Simulation summary

ZrAgAl [P-6m2], +1.5% uniaxial strain along [0001], other dimensions held
functional: MACE-MPA-0 (machine-learned potential)
energy relative to the unstrained cell: 1.520 meV/atom
uniaxial stress, positive in tension: 1.698 GPa

CdSn3TeSSe2 [Amm2], on the lattice of CdZn3TeSSe2
functional: PBEsol
lowest optical phonon at the zone centre (negative if imaginary): -84.34 cm⁻¹